Calculated properties

## SrPt3P (space group I4mm)
PBEsol results
density of states within about 0.2 eV of the Fermi energy: 0.650 states/eV per atom
G_VRH: 53.97 GPa
polycrystalline Young's modulus (Hill): 144.9 GPa
single-crystal elastic constant C11: 202.3 GPa
single-crystal elastic constant C12: 106.8 GPa
single-crystal elastic constant C13: 133.3 GPa